compound & space group & system & functional & remark & pairwise interaction energy ΔE$_{int}$ (positive = repulsive) [eV] \\
\hline
Mg$_2$Cu$_4$Si$_2$S$_2$SbTe$_5$ & P1 & intermediate defect pair & MS-B86bl & doubtful: it includes the strain energy of another functional's geometry & -0.065 \\